Computed values

r2SCAN run on C15 NbCo2(1 1 1) slab, terminated by 3 Co, with Nb beneath and, on the other side, Nb-terminated, with Co beneath finished: γ_avg = 2.83 J m⁻², half the trace of the mean surface stress tensor (tensile positive) = 2.3 N/m